Crystal & Symmetry & System & Theory & Remark & Result \\
\hline
4H-SiC & P63mc & W on Si's site, on the quasi-cubic site of Si, net spin 1 μB at charge +1 and 2 μB at charge 0 & r2SCAN meta-GGA & such energies were too low in their lab check & classical (Franck-Condon) emission energy for radiative electron capture at charge +1 0.98 eV; vertical electron photoionization energy of the defect in charge state 0 1.58 eV; vertical emission energy for radiative hole capture at charge state 0 1.02 eV; optical ionization energy (vertical) for hole detrapping from charge +1 1.63 eV \\
monoclinic ZrO2 & P21/c & Co on Zr's site, net spin 4 μB at charge +1 and 5 μB at charge 0 & HSE06 hybrid DFT & the same atoms are lower as another defect; the spin is unsure; such energies were too low in their lab check & classical (Franck-Condon) emission energy for radiative electron capture at charge +1 3.58 eV \\
aluminium nitride & - & substitutional Ru on the Al site, total magnetization (μB): 1 for q = 0, 2 for q = -1 & r2SCAN meta-GGA & the spin is unsure; such energies were too low in their lab check & classical (Franck-Condon) emission energy for radiative electron capture at charge 0 1.20 eV; vertical electron photoionization energy of the defect in charge state -1 2.52 eV; vertical emission energy for radiative hole capture at charge state -1 2.38 eV; optical ionization energy (vertical) for hole detrapping from charge 0 3.71 eV \\
quartz (silicon dioxide) & P3$_2$21 & Ir interstitial defect, total spin moment of 0 μB in the -1 charge state and 1 μB in the -2 charge state, with a metastable structure in the -1 charge state & DD-r2SCAN & such values missed their lab check & classical (Franck-Condon) emission energy for radiative electron capture at charge -1 1.15 eV; vertical electron photoionization energy of the defect in charge state -2 4.35 eV; vertical emission energy for radiative hole capture at charge state -2 6.23 eV; optical ionization energy (vertical) for hole detrapping from charge -1 9.43 eV \\
gallium(III) nitride & - & Pt interstitial defect, total magnetization (μB): 0 for q = +2, 1 for q = +1 & DD-r2SCAN & a lower electronic state was found; such values missed their lab check & classical (Franck-Condon) emission energy for radiative electron capture at charge +2 2.11 eV; optical ionization energy (vertical) for hole detrapping from charge +2 1.58 eV \\
zinc-blende SiGe & F-43m & vacancy of Ge, an ordered alloy, net spin 1 μB at charge -1 and 2 μB at charge -2 & HSE06 hybrid DFT & the same atoms are lower as another defect; the spin is unsure; such energies were too low in their lab check & classical (Franck-Condon) emission energy for radiative electron capture at charge -1 0.09 eV; vertical electron photoionization energy of the defect in charge state -2 0.45 eV; vertical emission energy for radiative hole capture at charge state -2 0.64 eV; optical ionization energy (vertical) for hole detrapping from charge -1 1.00 eV \\
monoclinic gallia & - & substitutional N on the O site, at the O site with 3 Ga neighbors (average distance 1.91 Å), spin moment 1 μB in the +2 charge state and 0 μB in the +1 charge state, with the +1 charge state in a metastable structure & DD-r2SCAN & the host also self-traps holes; such values missed their lab check & vertical emission energy for radiative hole capture at charge state +1 0.91 eV; optical ionization energy (vertical) for hole detrapping from charge +2 4.59 eV \\
m-hafnium dioxide & - & H interstitial defect neighboring a N interstitial defect, total spin moment of 1 μB in the -1 charge state and 0 μB in the -2 charge state, with a metastable structure in the -2 charge state & r2SCAN meta-GGA & one charge is never the lowest (negative U); the same atoms are lower as another defect; the host also self-traps holes; such energies were too low in their lab check & vertical emission energy for radiative hole capture at charge state -2 0.74 eV; optical ionization energy (vertical) for hole detrapping from charge -1 3.75 eV \\
α-aluminium oxide & R-3c & Rh interstitial defect, total spin moment of 0 μB in the +3 charge state and 1 μB in the +2 charge state, with a metastable structure in the +2 charge state & DD-r2SCAN & such values missed their lab check & classical (Franck-Condon) emission energy for radiative electron capture at charge +3 3.89 eV; vertical electron photoionization energy of the defect in charge state +2 7.27 eV; vertical emission energy for radiative hole capture at charge state +2 2.88 eV; optical ionization energy (vertical) for hole detrapping from charge +3 6.26 eV \\
diamond cubic Si & Fd-3m & S on Si's site next to interstitial C, net spin 1 μB at charge +1 and 0 μB at charge 0 & r2SCAN meta-GGA & the same atoms are lower as another defect; one charge would lose its carrier to a band; such energies were too low in their lab check & classical (Franck-Condon) emission energy for radiative electron capture at charge +1 0.71 eV; optical ionization energy (vertical) for hole detrapping from charge +1 0.07 eV \\
β-trisilicon tetranitride & P6$_3$/m & interstitial Si, total magnetization (μB): 0 for q = +2, 1 for q = +1 & r2SCAN meta-GGA & such energies were too low in their lab check & classical (Franck-Condon) emission energy for radiative electron capture at charge +2 2.72 eV; vertical electron photoionization energy of the defect in charge state +1 4.10 eV; vertical emission energy for radiative hole capture at charge state +1 0.89 eV; optical ionization energy (vertical) for hole detrapping from charge +2 2.27 eV \\
germanium & - & substitutional Ta dopant, total magnetization (μB): 1 for q = 0, 2 for q = -1 & HSE06 hybrid DFT & such energies were too low in their lab check & classical (Franck-Condon) emission energy for radiative electron capture at charge 0 0.43 eV; vertical electron photoionization energy of the defect in charge state -1 0.49 eV; vertical emission energy for radiative hole capture at charge state -1 0.30 eV; optical ionization energy (vertical) for hole detrapping from charge 0 0.36 eV \\
zinc-blende GaP & F-43m & W on Ga's site, net spin 1 μB at charge 0 and 0 μB at charge -1 & DD-r2SCAN & such values missed their lab check & classical (Franck-Condon) emission energy for radiative electron capture at charge 0 0.72 eV; vertical electron photoionization energy of the defect in charge state -1 0.88 eV; vertical emission energy for radiative hole capture at charge state -1 1.47 eV; optical ionization energy (vertical) for hole detrapping from charge 0 1.63 eV \\
bixbyite In2O3 & Ia-3 & Li on In's site, on the In site with 6 O neighbours at a mean 2.19 Å, net spin 1 μB at charge -1 and 0 μB at charge -2 & HISS & one charge is never the lowest (negative U); the host also self-traps holes; such values missed their lab check & vertical emission energy for radiative hole capture at charge state -2 0.63 eV; optical ionization energy (vertical) for hole detrapping from charge -1 3.23 eV \\
monoclinic hafnium zirconate & Pc & substitutional Co on the Hf site, total magnetization (μB): 4 for q = -1, 3 for q = -2 & HISS & the host also self-traps holes; such values missed their lab check & vertical emission energy for radiative hole capture at charge state -2 1.12 eV; optical ionization energy (vertical) for hole detrapping from charge -1 3.47 eV \\
magnesia & - & substitutional S on the O site, total magnetization (μB): 0 for q = +2, 1 for q = +1 & HSE06 hybrid DFT & such energies were too low in their lab check & classical (Franck-Condon) emission energy for radiative electron capture at charge +2 2.51 eV; optical ionization energy (vertical) for hole detrapping from charge +2 4.03 eV \\
indium(III) phosphide & - & H interstitial defect, total spin moment of 1 μB in the 0 charge state and 0 μB in the -1 charge state, with a metastable structure in the 0 charge state & r2SCAN meta-GGA & one charge is never the lowest (negative U); such energies were too low in their lab check & classical (Franck-Condon) emission energy for radiative electron capture at charge 0 0.08 eV; optical ionization energy (vertical) for hole detrapping from charge 0 0.95 eV \\
zinc(II) oxide & - & substitutional Li on the Zn site, total magnetization (μB): 1 for q = 0, 0 for q = -1 & HISS & this level is far from its measurements; such values missed their lab check & classical (Franck-Condon) emission energy for radiative electron capture at charge 0 1.47 eV; optical ionization energy (vertical) for hole detrapping from charge 0 1.99 eV \\
monoclinic indium gallium zinc oxide & P2/m & substitutional Al on the Ga site neighboring a vacant O site, with an ordered cation distribution, O site with local environment 2 Ga + 2 Zn, mean neighbour distance 1.99 Å, net spin moment 1 μB when the charge is +1 and 0 μB when it is 0, in a metastable geometry when it is +1 & DD-r2SCAN & one charge is never the lowest (negative U); the pair isn't bound at some charges; such values missed their lab check & classical (Franck-Condon) emission energy for radiative electron capture at charge +1 0.06 eV; vertical electron photoionization energy of the defect in charge state 0 2.59 eV; vertical emission energy for radiative hole capture at charge state 0 1.50 eV; optical ionization energy (vertical) for hole detrapping from charge +1 4.02 eV \\